DFT results

1. zinc gallium selenide (ZnGa<sub>2</sub>Se<sub>4</sub>) in P-42m: r2SCAN mean Zn on-site force constant 98 N/m, mean Ga on-site force constant 152 N/m, mean Se on-site force constant 132 N/m
2. silver copper palladium fluoride (AgCu<sub>2</sub>PdF<sub>8</sub>) in C2/m: r2SCAN mean Ag on-site force constant 146 N/m, mean Cu on-site force constant 225 N/m, mean Pd on-site force constant 268 N/m, mean F on-site force constant 94 N/m
3. Rb<sub>2</sub>UO<sub>2</sub>Cl<sub>4</sub>·2H<sub>2</sub>O in P-1: r2SCAN mean Rb on-site force constant 31 N/m, mean U on-site force constant 714 N/m, mean O on-site force constant 413 N/m, mean H on-site force constant 286 N/m, mean Cl on-site force constant 53 N/m
4. lead dysprosium copper selenide (PbDyCuSe<sub>3</sub>) in Pnma: r2SCAN mean Pb on-site force constant 32 N/m, mean Dy on-site force constant 111 N/m, mean Cu on-site force constant 55 N/m, mean Se on-site force constant 91 N/m
5. V<sub>3</sub>Si<sub>2</sub>O<sub>8</sub> in Pc: r2SCAN+U mean V on-site force constant 291 N/m, mean Si on-site force constant 654 N/m, mean O on-site force constant 295 N/m
6. platinum scandium oxide (Pt<sub>2</sub>Sc<sub>2</sub>O<sub>7</sub>) in Fd-3m: r2SCAN mean Pt on-site force constant 731 N/m, mean Sc on-site force constant 159 N/m, mean O on-site force constant 264 N/m
7. zirconium platinum nitride (Zr<sub>4</sub>Pt<sub>2</sub>N) in Fd-3m: r2SCAN mean Zr on-site force constant 178 N/m, mean Pt on-site force constant 123 N/m, mean N on-site force constant 156 N/m
8. calcium lanthanum gold telluride (CaLaAuTe<sub>3</sub>) in Cmcm: r2SCAN+rVV10 mean Ca on-site force constant 39 N/m, mean La on-site force constant 97 N/m, mean Au on-site force constant 47 N/m, mean Te on-site force constant 81 N/m
9. Ag<sub>2</sub>BeSiSe<sub>4</sub> in I-4: r2SCAN mean Ag on-site force constant 47 N/m, mean Be on-site force constant 105 N/m, mean Si on-site force constant 232 N/m, mean Se on-site force constant 142 N/m
10. goethite (FeO(OH)) in Pnma: r2SCAN+U mean Fe on-site force constant 258 N/m, mean O on-site force constant 289 N/m, mean H on-site force constant 241 N/m
11. MoZn<sub>6</sub> intermetallic in Fm-3m: r2SCAN mean Mo on-site force constant 243 N/m, mean Zn on-site force constant 83 N/m
12. BaH<sub>2</sub>TeO<sub>2</sub>F<sub>4</sub> in Pmn2<sub>1</sub>: r2SCAN mean Ba on-site force constant 95 N/m, mean H on-site force constant 259 N/m, mean Te on-site force constant 427 N/m, mean O on-site force constant 395 N/m, mean F on-site force constant 82 N/m
13. TeOF<sub>2</sub> in P2<sub>1</sub>: r2SCAN+rVV10 mean Te on-site force constant 434 N/m, mean O on-site force constant 264 N/m, mean F on-site force constant 106 N/m
14. cadmium zinc tin antimonide (CdZnSn<sub>2</sub>Sb<sub>4</sub>) in I-4: r2SCAN+rVV10 mean Cd on-site force constant 86 N/m, mean Zn on-site force constant 86 N/m, mean Sn on-site force constant 136 N/m, mean Sb on-site force constant 128 N/m
15. dibarium ferrite (Ba<sub>2</sub>Fe<sub>2</sub>O<sub>5</sub>) in Imma: r2SCAN+U mean Ba on-site force constant 124 N/m, mean Fe on-site force constant 261 N/m, mean O on-site force constant 149 N/m
16. La<sub>6</sub>NiGe<sub>2</sub>S<sub>14</sub> in P3: r2SCAN mean La on-site force constant 117 N/m, mean Ni on-site force constant 60 N/m, mean Ge on-site force constant 269 N/m, mean S on-site force constant 114 N/m